* aqueous oxidation of the Si-Si bond of SiH2(OH)-SiH2CH3 (a cluster model of carbon-doped silicon) by H2O2, 3 more waters included explicitly, 1 mol dm⁻³ etchant, oxidation proceeds stepwise: ωB97M-V/SMD//B3LYP-D4 (remark: this method missed its lab check) Gibbs energy of the reactant complex relative to the separated reactants (25 °C) 25.7 kJ/mol, Gibbs energy of the first transition state relative to the separated reactants (Si-O forms and 2 H transfers, 25 °C) 87.1 kJ/mol, Gibbs energy of the intermediate relative to the separated reactants (adduct, 25 °C) 86.3 kJ/mol, Gibbs energy of the second transition state relative to the separated reactants (Si-O forms, Si-Si breaks, O-O breaks and H transfer, 25 °C) 114.0 kJ/mol, Gibbs energy of the product complex relative to the separated reactants (25 °C) -529.7 kJ/mol
* amorphous InGaZnO4 with 6.9 OH per nm², O atom (in MoO2; bonded to Mo; accepting an H bond from O; one of 2 alike) of the adsorbed product of the step O-H* + O-MoO2Cl* → (O)2MoO2* + HCl (earlier: MoO2Cl2 binds at O-H and loses Cl as HCl), coverage 0.86 per nm²: r2SCAN+rVV10 (remark: one small patch, and a learned potential made the glass; the surface is metastable, as it has a lower form; the product may have lower forms) bond length O-Mo 1.73 Å, hydrogen-bond length from H to its acceptor (accepted from O) 1.92 Å, height above the adsorbate-free surface's top heavy atom -0.9 Å
* surface-chlorinated monoclinic HfO2(-111) (Cl coverage: 9.2 atoms/nm²), reaction Hf(CO)* + 4 Cl* → Hf vacancy + HfCl4(CO)(g) at a top Hf atom (originally bonded to 4 O and 3 Cl), in-plane supercell area: 1.31 nm2: rev-vdW-DF2//r2SCAN+rVV10 (remark: not checked against measurements; includes the strain of a crowded layer; may include a rearrangement of the surface) desorption energy of the etch product 1.41 eV
* cubic Y2O3 [Ia-3], Be on Y's site, on the 8a site with 6 O neighbours at a mean 2.28 Å: r2SCAN with HSE06 band edges + a polaron self-interaction correction (remark: this method missed its lab check on levels) zero phonon line (electron capture at charge 0) 4.12 eV, relaxation energy (electron capture at charge 0) 1.09 eV, mean phonon energy (electron capture at charge 0) 50 meV, lower bound on the Huang Rhys factor (electron capture at charge 0) 21.9, classical barrier to nonradiative capture (electron capture at charge 0) 2.11 eV, emission width at 300 K (electron capture at charge 0) 0.63 eV
* alpha-quartz silicon(IV) oxide, substitutional Zn on the Si site, charge -1, spin 1/2, about C2 symmetry, nucleus: O with 1 Si at 1.59 Å and 1 Zn at 1.86 Å, with the most spin, mean of 4 alike: DD-PBE0 on HSE06 geometries (remark: the sign means little, as η is near 1) quadrupole coupling eQVzz/h of ¹⁷O 4.70 MHz
* Gd-doped wurtzite Al0.83Sc0.17N with Gd on 12.5% of cation sites, unstressed single-domain crystal, disorder represented by a single Al34Sc8Gd6N48 quasirandom cell: r2SCAN meta-GGA (remark: not checked against measurements) piezoelectric constant e33 2.08 C/m², piezoelectric constant e31 -0.68 C/m², piezoelectric constant e15 -0.30 C/m², piezoelectric constant e31,f of a clamped film -1.75 C/m²
* surface reaction Al(CH3)3Cl* + ScCl2* ⟶ Al(CH3)2Cl* + Sc(CH3)Cl2* on the Al/Sc-terminated Al3Sc(111) slab: RPBE//rev-vdW-DF2 (remark: an adsorbate has partly split; the saddle is only one stage's, and another may be higher; DFT didn't follow the whole path) activation barrier from the separately adsorbed reactants 0.20 eV
* interstitial O at the coincidence interface of B20 CoSi(001) with Ta-terminated WC-type TaN(0001), Γ = 1/1.54 atoms/nm², 8:21 interface supercell, twisted by 0°, TaN lattice strained -0.5% and -1.5%: r2SCAN meta-GGA (remark: not checked against measurements; an idealized interface, with no sites tried inside the TaN; may not be fully relaxed; the host has moments that may be an artifact; the interface was relaxed in a higher electronic state) segregation energy from an interstitial site in bulk CoSi (negative if bound) (most stable site) -3.69 eV